Q: What does HSE06 give for PbAl2HfO6 in Amm2?
A: The formation energy from the elements is -2.80 eV per atom.

Q: What does LDA give for cubic cesium rubidium rhodium oxide (Cs2RbRhO6) in Fm-3m?
A: The formation energy from the elements is -1.12 eV per atom.

Q: What does N12 give for hexagonal intermetallic ScIrAl in P-62m?
A: The volume per atom is 16.6 Å^3/atom.

Q: What does r2SCAN give for InN in F-43m (at 10 GPa) (remark: doubtful: the gap is so narrow that the bands may be crossed or inverted)?
A: The computed lowest direct band-gap energy E_dir is 0.039 eV.
When InN (zincblende, F-43m) at ambient pressure is measured, the band gap is 0.61 eV (direct).